Calculated properties

compound & symmetry & system & functional & ⁶⁹Ga quadrupolar coupling constant C$_Q$ [MHz] & net unpaired spin inside the atomic Voronoi polyhedron [electrons] \\
\hline
wurtzite GaN & P63mc & Fe on Ga's site next to interstitial H, charge 0, spin 2, about Cs symmetry, nucleus: Ga with 4 N at 1.93 to 1.96 Å, 2.75 Å from the atom with the most spin, mean of 2 alike & r2SCAN on HSE06 geometries & -7.29 & 0.001 \\